Computed values

## NiCu$_2$GeO$_5$ [C2/m, no. 12]
r²SCAN+rVV10 results
largest spin moment on one atom: 1.695 μB

## ZrAl$_2$PbO$_6$ [R3, no. 146], neutral antisite Zr on the Al sublattice (site 1 of 2), simulation box of 70 atoms
r²SCAN+rVV10 results
net spin moment of the cell: 1 μB
largest spin moment on one atom: 0.181 μB